DFT results

DD-RSH-CAM gives an Ir_Mg center in ordered Mg0.125Zn0.875Se (F-43m) (ordered alloy) a nearest-neighbour Ir–Se distance, charge state +2 of 2.36 Å, an iridium displacement from the lattice site in the +2 charge state of 0.08 Å, a nearest-neighbour Ir–Se distance, charge state +1 of 2.39 Å, an iridium displacement from the lattice site in the +1 charge state of 0.04 Å, a nearest-neighbour Ir–Se distance, charge state 0 of 2.49 Å and an iridium displacement from the lattice site in the 0 charge state of 0.00 Å.